an O vacancy in a stack of monoclinic HfO2(010) between TiN(001) electrodes with 3.7 more O per nm², 4.3 Å from the electrode's outer plane at interface 1, in the monoclinic HfO2, at a site bonded to 4 Hf, 9.4×10¹³ per cm² by LAK (remark: one site in one model) => defect-induced gain in Bader electrons of the electrode 1.03